DFT results

rev-vdW-DF2 predicts that the band of the O-H stretch of weakly hydrogen-bonded OH bonded to Si (the lower in wavenumber of 2 such; 2 modes per cell) at the reacting site before the step O-H* + SiMe2(NMe2)2 → O-SiMe(NMe2)2* + CH4 on (101) surface of α-cristobalite SiO$_{2}$ with 4.9 Q³ silanols/nm² (cell area 1.6 nm²) has a mean internuclear distance r of the bonds taking part in the stretch of 0.981 angstrom.